[r²SCAN] HfPtSe4 (P-3m1, trigonal), neutral Hf-on-Pt antisite defect (HfPt), 24-atom supercell: D(E) averaged from about 0.4 eV below to about 0.4 eV above E_F = 0.077 states/eV per atom
[r²SCAN] bcc Ba: D(E) averaged from about 0.4 eV below to about 0.4 eV above E_F = 1.413 states/eV per atom
[LAK] Ca3GeN (Pm-3m): D(E) averaged from about 0.4 eV below to about 0.4 eV above E_F = 0.637 states/eV per atom
[RPBE] Sn2CGe (Cm, monoclinic): D(E) averaged from about 0.4 eV below to about 0.4 eV above E_F = 0.129 states/eV per atom
[GGA-PBE] NiCuAl2 (P4/mmm, tetragonal), neutral Cu-on-Al antisite defect (CuAl), 32-atom supercell: D(E) averaged from about 0.4 eV below to about 0.4 eV above E_F = 0.276 states/eV per atom
[GGA-PBE] IrPtCu (P3m1, trigonal) (remark: doubtful): D(E) averaged from about 0.4 eV below to about 0.4 eV above E_F = 1.139 states/eV per atom
[PBE+D4] BaAl4 (I4/mmm, tetragonal), neutral Al vacancy (VAl) (4-fold site), 25-atom supercell: D(E) averaged from about 0.4 eV below to about 0.4 eV above E_F = 0.329 states/eV per atom
[GGA-PBEsol] Be2YNbSiGe (P3m1, trigonal): D(E) averaged from about 0.4 eV below to about 0.4 eV above E_F = 0.246 states/eV per atom
[r2SCAN+D3(BJ)] SnGeSi (P3m1, trigonal), neutral O in an interstitial position (O_i), 24-atom supercell (remark: doubtful): D(E) averaged from about 0.4 eV below to about 0.4 eV above E_F = 0.038 states/eV per atom
[GGA-PBE] FePd (R-3m), Co substituting for Fe, 1 in 16: D(E) averaged from about 0.4 eV below to about 0.4 eV above E_F = 0.976 states/eV per atom, spin polarization near the Fermi level = -65.05 %, total spin magnetic moment of the cell = 49.76 μB, largest on-site spin moment = 2.931 μB
[GGA-PBEsol] Li3Mg3Ag2 (Amm2, orthorhombic), neutral Mg vacancy (VMg) (site 2 of 2), 32-atom supercell: D(E) averaged from about 0.4 eV below to about 0.4 eV above E_F = 0.345 states/eV per atom
[PBE+D3(BJ)] P (Cmce, orthorhombic), neutral native P interstitial (P_i), 48-atom supercell: D(E) averaged from about 0.4 eV below to about 0.4 eV above E_F = 0.136 states/eV per atom
[MS2] NbWS2Se2 (P3m1, trigonal), neutral W vacancy (VW), 24-atom supercell: D(E) averaged from about 0.4 eV below to about 0.4 eV above E_F = 0.639 states/eV per atom
[GGA-PBE] ScSn2 (I4_1/amd, tetragonal), Hf-on-Sc substitution (HfSc), doped with 25% hafnium: D(E) averaged from about 0.4 eV below to about 0.4 eV above E_F = 0.444 states/eV per atom
[LDA] Sc2ZrAs2Se2 (Pmmm, orthorhombic), P-on-Se substitution (PSe) (next to 2 Sc and 2 Zr), 1-in-8 replacement: D(E) averaged from about 0.4 eV below to about 0.4 eV above E_F = 0.370 states/eV per atom
[AM05] Ca6Cu3Al19Sn2 (P1, triclinic), two solute atoms near each other: D(E) averaged from about 0.4 eV below to about 0.4 eV above E_F = 0.292 states/eV per atom
[GGA-PBE] Zr4WC5 (R-3m, rhombohedral), Ta-on-Zr substitution (TaZr) (site 1 of 2), 1-in-16 replacement: D(E) averaged from about 0.4 eV below to about 0.4 eV above E_F = 0.226 states/eV per atom
[r²SCAN] ZrTa4C5 (C2/m), Mo substituting for Ta (site 2 of 2), 1 in 12: D(E) averaged from about 0.4 eV below to about 0.4 eV above E_F = 0.266 states/eV per atom
[GGA-PBE] BaSn5 (P6/mmm, hexagonal): D(E) averaged from about 0.4 eV below to about 0.4 eV above E_F = 0.491 states/eV per atom
[GGA-PBE] TaNb2HfC3 (R3m, rhombohedral), neutral Hf vacancy (VHf), 28-atom supercell: D(E) averaged from about 0.4 eV below to about 0.4 eV above E_F = 0.413 states/eV per atom
[GGA-PBE] Pt5Au3 (I4/mmm, tetragonal), Pd-on-Au substitution (PdAu) (next to 4 Au and 8 Pt), 1-in-12 replacement: D(E) averaged from about 0.4 eV below to about 0.4 eV above E_F = 0.981 states/eV per atom
[AM05] RuSi (P-6m2, hexagonal): D(E) averaged from about 0.4 eV below to about 0.4 eV above E_F = 0.562 states/eV per atom
[PBE+D3(BJ)] TaWSSe3 (Pm, monoclinic): D(E) averaged from about 0.4 eV below to about 0.4 eV above E_F = 0.356 states/eV per atom
[r²SCAN] orthorhombic PtSi (Pnma, orthorhombic), neutral Pt vacancy (VPt), -2% biaxial strain in the (001) plane, 32-atom supercell: D(E) averaged from about 0.4 eV below to about 0.4 eV above E_F = 0.234 states/eV per atom